1. single Mo adatom at a densely packed step edge of Ta(110): PBEsol shortest distance to an Ta atom at the bottom of the step 2.44 Å, Bader partial charge at the base of the step -0.54 e, magnitude of the Hirshfeld spin moment at the step's foot 0.00 μB